DFT results

We ran SevenNet-l3i5+D3(BJ) (machine-learned potential) on Ge_Si in Cu2HgSiSe4 (I-4, no. 82) (1 in 4) and found that its substitution energy E_sub is 0.33 eV.
When As_O (site 3 of 3) in tantalum(V) oxide (Ta2O5) (Cmmm, no. 65) (1 in 20) is calculated with DFT (r2SCAN), the substitution energy E_sub is 6.96 eV.
We ran MACE-MPA-0 (machine-learned potential) on Te substituting for Br in Th2N2BrCl (P21/m) (1 in 4) and found that its substitution energy E_sub is 1.45 eV.
We ran DFT-PBEsol on N_O (4-fold site) in NaLiNb2O6 (R3, no. 146) (1 in 24) and found that its substitution energy E_sub is 5.32 eV.